Computed values

| Crystal | Case | Theory | Remark | Result |
|---|---|---|---|---|
| SiOCH, modeled as methylated amorphous SiO₂ with 2.8 Si-CH₃ and 1.4 OH per nm² | reaction O-H* + Si(nPr)Cl3 → O-Si(nPr)Cl2* + HCl (Si(nPr)Cl3 = trichloro(propyl)silane), 1.45 nm² slab cell, gas phase at 10 Pa | transition-state theory on ωB97M-V//r2SCAN+rVV10 | r2SCAN+rVV10 missed its lab check on sticking probabilities; one patch of a glass that a learned potential made; the slab may have a lower form | activation energy of the reaction from the adsorbed state, from the local Arrhenius slope at 250 °C 1.09 eV; log10 of the first-order rate constant for reaction of the adsorbed species, in s⁻¹, at 250 °C 0.6; log10 of the rate constant of the reverse reaction in s⁻¹ at 250 °C -2.6; log10 of the fraction of impinging molecules that react at 250 °C -11.1 |
| pristine TiN(100) | reaction Mo(NMe2)4 → C8H23MoN4* + H* (by C-H scission, on the surface's metal atoms; Mo(NMe2)4 = tetrakis(dimethylamido)molybdenum) at a full inhibitor layer of aniline (bound by aniline → C6H6N* + ½ H2; 4.5 per nm²), less one molecule per cell,, 1.78 nm² slab cell, gas phase at 10 Pa | transition-state theory on optB88-vdW//r2SCAN+rVV10 | not checked against measurements; from a constrained structure, not a true saddle; with estimated vibrations | activation energy of the reaction from the adsorbed state, from the local Arrhenius slope at 250 °C 1.74 eV; log10 of the first-order rate constant for reaction of the adsorbed species, in s⁻¹, at 250 °C -8.7; log10 of the fraction of impinging molecules that react at 250 °C -18.1 |
| a-Al₂O₃ with a surface OH coverage of 7.2 per nm² | reaction [C6H6N]* + Mo(cht)(CO)3 → [C6H6N]Mo(cht)(CO)2* + CO (Mo(cht)(CO)3 = tricarbonyl(cycloheptatriene)molybdenum) at a full inhibitor layer of aniline (bound by aniline + OH* → C6H6N* + H2O; 4.5 per nm²), 1.11 nm² slab cell, gas phase at 10 Pa | transition-state theory on rev-vdW-DF2//r2SCAN+rVV10 | not checked against measurements; from a constrained structure, not a true saddle; one patch of a glass that a learned potential made; the slab has a lower form; with estimated vibrations | activation energy of the reaction from the adsorbed state, from the local Arrhenius slope at 250 °C 5.95 eV; log10 of the first-order rate constant for reaction of the adsorbed species, in s⁻¹, at 250 °C -45.5; log10 of the fraction of impinging molecules that react at 250 °C -59.5 |
| amorphous Si3N4 with 4.3 NH2 and 4.3 NH per nm² | reaction N-H* + MoCl5 → N-MoCl4* + HCl at a full inhibitor layer of HCOOH (bound by HCOOH + NH2* → CHO2* + NH3; 4.3 per nm²), 1.16 nm² cell, gas at 10 Pa | transition-state theory on r2SCAN+rVV10 | not checked against measurements; its edge-sharing tetrahedra may be unusually reactive; one patch of a glass that a learned potential made; the slab has a lower form; with estimated vibrations | activation energy of the reaction from the adsorbed state, from the local Arrhenius slope at 400 °C 1.26 eV; log10 of the pre-exponential factor for the reaction from the adsorbed state in s⁻¹ at 400 °C 13.2; log10 of the first-order rate constant for reaction of the adsorbed species, in s⁻¹, at 400 °C 3.7; log10 of the rate constant of the reverse reaction in s⁻¹ at 400 °C 5.5; log10 of the fraction of impinging molecules that react at 400 °C -5.7 |
| Cu₂O(100) with 5.6×10¹⁴ cm⁻² bridging OH (copper native oxide model) | reaction O-H* + Ru(tmm)(CO)3 → O-Ru(CO)3(tmm·H)* (Ru(tmm)(CO)3 = tricarbonyl(trimethylenemethane)ruthenium) at a full inhibitor layer of aniline (bound by aniline + OH* → C6H6N* + H2O; 4.2 per nm²), 1.43 nm² slab cell, gas phase at 10 Pa | transition-state theory on rev-vdW-DF2//r2SCAN+rVV10 | not checked against measurements; from a constrained structure, not a true saddle; with estimated vibrations | activation energy of the reaction from the adsorbed state, from the local Arrhenius slope at 250 °C 4.25 eV; log10 of the first-order rate constant for reaction of the adsorbed species, in s⁻¹, at 250 °C -28.0; log10 of the fraction of impinging molecules that react at 250 °C -42.5 |
| bare Ru(0001) slab | reaction Ru(tmm)(CO)3 → C7H5O3Ru* + H* (by C-H scission; Ru(tmm)(CO)3 = tricarbonyl(trimethylenemethane)ruthenium) at a full inhibitor layer of isopropanol (bound by iPrOH → C3H7O* + ½ H2; 3.8 per nm²), 1.57 nm² slab cell, gas phase at 10 Pa | transition-state theory on rev-vdW-DF2//r2SCAN+rVV10 | not checked against measurements; with estimated vibrations | activation energy of the reaction from the adsorbed state, from the local Arrhenius slope at 250 °C 0.94 eV; log10 of the first-order rate constant for reaction of the adsorbed species, in s⁻¹, at 250 °C 3.4; log10 of the rate constant of the reverse reaction in s⁻¹ at 250 °C 5.7; log10 of the fraction of impinging molecules that react at 250 °C -11.7 |
| a-HfO₂ with a surface OH coverage of 6.7 per nm² | reaction OH* + triazole → C2H2N3* + H2O (triazole = 1,2,4-triazole), 1.19 nm² slab cell, gas phase at 10 Pa | transition-state theory on r2SCAN+rVV10 | this method missed its lab check on sticking probabilities; a lower path may exist; one patch of a glass that a learned potential made | activation energy of the reaction from the adsorbed state, from the local Arrhenius slope at 250 °C 0.57 eV; log10 of the pre-exponential factor for the reaction from the adsorbed state in s⁻¹ at 250 °C 12.8; log10 of the first-order rate constant for reaction of the adsorbed species, in s⁻¹, at 250 °C 7.3; log10 of the fraction of impinging molecules that react at 250 °C -0.1 |
| bare W(110) slab | reaction Hf(NMe2)4 → C8H23HfN4* + H* (by C-H scission; Hf(NMe2)4 = tetrakis(dimethylamido)hafnium) at a full inhibitor layer of iodoethane (bound by EtI → C2H4* + I* + ½ H2; 2.7 per nm²), less one molecule per cell,, 1.48 nm² slab cell, gas phase at 10 Pa | transition-state theory on optB88-vdW//r2SCAN+rVV10 | not checked against measurements; the inhibitors move aside, over an unknown barrier; the reference layer relaxed to a lower form; with estimated vibrations | activation energy of the reaction from the adsorbed state, from the local Arrhenius slope at 250 °C 0.84 eV; log10 of the first-order rate constant for reaction of the adsorbed species, in s⁻¹, at 250 °C 0.5; log10 of the rate constant of the reverse reaction in s⁻¹ at 250 °C -0.5; log10 of the fraction of impinging molecules that react at 250 °C -9.0 |
| amorphous MoO₃ with an OH density of 4.1 nm⁻², as a model of native Mo oxide | reaction O-[C6H11]* + HfCl4 → O-HfCl3* + [C6H11]Cl at a full inhibitor layer of 3-hexyne (bound by hexyne + H* → C6H11*; 2.7 per nm²), 1.46 nm² slab cell, gas phase at 10 Pa | transition-state theory on optB88-vdW//r2SCAN+rVV10 | not checked against measurements; from a constrained structure, not a true saddle; its electronic state is in doubt; one patch of a glass that a learned potential made; other bonds change too; with estimated vibrations | activation energy of the reaction from the adsorbed state, from the local Arrhenius slope at 250 °C 0.91 eV; log10 of the first-order rate constant for reaction of the adsorbed species, in s⁻¹, at 250 °C 4.8; log10 of the rate constant of the reverse reaction in s⁻¹ at 250 °C 8.2; log10 of the fraction of impinging molecules that react at 250 °C -2.9 |
| hydroxylated m-ZrO₂(1̄11) slab carrying 4.5 bridging OH per nm² | reaction MoCl5 → MoCl4* + Cl* at a full inhibitor layer of bis(dimethylamino)dimethylsilane (bound by SiMe2(NMe2)2 + H* → SiC4H12N* + C2H7N; 2.3 per nm²), less one molecule per cell,, 1.33 nm² slab cell, gas phase at 10 Pa | transition-state theory on r2SCAN+rVV10 | not checked against measurements; from a constrained structure, not a true saddle; with estimated vibrations | activation energy of the reaction from the adsorbed state, from the local Arrhenius slope at 400 °C 0.92 eV; log10 of the pre-exponential factor for the reaction from the adsorbed state in s⁻¹ at 400 °C 13.6; log10 of the first-order rate constant for reaction of the adsorbed species, in s⁻¹, at 400 °C 6.7; base-10 logarithm of the per-site forward rate in s⁻¹ at 400 °C, assuming no reverse reaction 4.1 |
| a-InGaZnO₄ with a surface OH coverage of 6.9 per nm² | reaction O-[C3H9Si]* + MoO2Cl2 → O-MoO2Cl* + [C3H9Si]Cl at a full inhibitor layer of (dimethylamino)trimethylsilane (bound by SiMe3(NMe2) + H* → SiC3H9* + C2H7N; 3.4 per nm²), 1.16 nm² slab cell, gas phase at 10 Pa | transition-state theory on r2SCAN+rVV10 | not checked against measurements; one patch of a glass that a learned potential made; the slab has a lower form; with estimated vibrations | activation energy of the reaction from the adsorbed state, from the local Arrhenius slope at 400 °C 2.02 eV; log10 of the pre-exponential factor for the reaction from the adsorbed state in s⁻¹ at 400 °C 10.3; log10 of the first-order rate constant for reaction of the adsorbed species, in s⁻¹, at 400 °C -4.8; log10 of the rate constant of the reverse reaction in s⁻¹ at 400 °C 10.0; log10 of the fraction of impinging molecules that react at 400 °C -19.9 |
| amorphous WO₃ with 4.1 OH/nm² (model of the native oxide on W) | reaction [C4H9S]* + MoO2Cl2 → Cl* + [C4H9S]MoO2Cl at a full inhibitor layer of butanethiol (bound by BuSH + OH* → C4H9S* + H2O; 4.1 per nm²), 1.46 nm² slab cell, gas phase at 10 Pa | transition-state theory on rev-vdW-DF2//r2SCAN+rVV10 | not checked against measurements; from a constrained structure, not a true saddle; one patch of a glass that a learned potential made; with estimated vibrations | activation energy of the reaction from the adsorbed state, from the local Arrhenius slope at 400 °C 1.62 eV; log10 of the first-order rate constant for reaction of the adsorbed species, in s⁻¹, at 400 °C 1.1; log10 of the rate constant of the reverse reaction in s⁻¹ at 400 °C 2.9; log10 of the fraction of impinging molecules that react at 400 °C -12.5 |
| bare Pt(111) | reaction Mo(cht)(CO)3 → C10H7MoO3* + H* (by C-H scission; Mo(cht)(CO)3 = tricarbonyl(cycloheptatriene)molybdenum), 1.07 nm² cell, gas at 10 Pa | transition-state theory on optB88-vdW//r2SCAN+rVV10 | r2SCAN+rVV10 missed its lab check on sticking probabilities; a lower, reacted state exists; crowded by its periodic images; its electronic state is in doubt; the adsorbed molecule has a nearly broken bond | activation energy of the reaction from the adsorbed state, from the local Arrhenius slope at 250 °C 1.14 eV; log10 of the first-order rate constant for reaction of the adsorbed species, in s⁻¹, at 250 °C 3.0 |
| a-TiO₂ with a surface OH coverage of 4.1 per nm² | reaction O-H* + TiCl4 → O-TiCl3* + HCl, 1.46 nm² slab cell, gas phase at 10 Pa | transition-state theory on r2SCAN+rVV10 | this method missed its lab check on sticking probabilities; a higher saddle may lie on the way; one patch of a glass that a learned potential made; the adsorbed molecule has a nearly broken bond | activation energy of the reaction from the adsorbed state, from the local Arrhenius slope at 250 °C 0.35 eV; log10 of the pre-exponential factor for the reaction from the adsorbed state in s⁻¹ at 250 °C 13.1; log10 of the first-order rate constant for reaction of the adsorbed species, in s⁻¹, at 250 °C 9.7 |